Computed values

compound	space group	system	functional	remark	result
F7Na3Ru	Cm, #8	in the Ag3RuF7 lattice	DFT-r2SCAN	-	net magnetization 0.18 μB/atom
Rh3Co2	Cmmm	-	PET-OMat-S (machine-learned potential)	-	bulk modulus K 184 GPa
LuS2Sc5Se3Si	Cm, #8	-	PET-OMat-S (machine-learned potential)	-	formation enthalpy -1.59 eV atom⁻¹
ordered Ge0.5Sn0.5Te	P4/mmm, #123	shear strain of +4.5% between the [001] and [110] directions	revTPSS	-	reflectance (589 nm) 73.46 %; refractive index at 589 nm 3.500; extinction coefficient at 589 nm 5.702; refractive index at 193 nm 1.383; extinction coefficient at 193 nm 2.269
AlInO6W	P-31c, #163	biaxially strained by +1.2% in the (11-20) plane	DFT-r2SCAN	doubtful	directionally averaged hole effective mass (harmonic mean) 1.949 m_e
ZnAl2SnO6	R3	R3 order with 23% unlike pairs	DFT-HSE06	-	ρ 5.617 g/cm³; average nearest-neighbor distance 1.928 angstrom; a-axis lattice constant 5.040 angstrom; lattice constant c 26.93 angstrom
Cd2FeHgTe4	Pmm2, #25	[010] axis strained uniaxially by +1.5%	DFT-HSE06	-	maximum distance from Hg to its first-shell neighbors 2.848 angstrom; average Poisson strain -0.491 %
LiTe2Yb	P4/mmm, #123	-	PET-OMat-S (machine-learned potential)	-	volume per atom 27.7 Å3/atom
ordered PbMgS0.5Se1.5	P4mm, #99	-	PET-OMAD-S (machine-learned potential)	-	elastic stiffness coefficient c44 10.10 GPa; ν (Hill average) 0.302; aggregate compressional wave velocity V_P 3.572 km s⁻¹; polycrystalline transverse sound velocity 1.902 km s⁻¹; Debye temperature from elastic wave velocities 219.2 K
CuIO2Sr2	R-3m, #166	-	SevenNet-l3i5 (machine-learned potential)	-	Hill-averaged shear modulus G_H 18.90 GPa; Hill-averaged Young's modulus 49.92 GPa; elastic stiffness coefficient c11 75.62 GPa; elastic stiffness coefficient c12 35.67 GPa; elastic stiffness coefficient c13 27.70 GPa; elastic stiffness coefficient c33 84.63 GPa
Pd5Ag2Te	I4mm	-2.4% uniaxial strain along [001]	DFT-PBEsol	-	volume per atom 16.0 Å3/atom
Al4Rh3	R-3m, #166	-	DFT-HSE06	-	computed electronic band gap 0.00 eV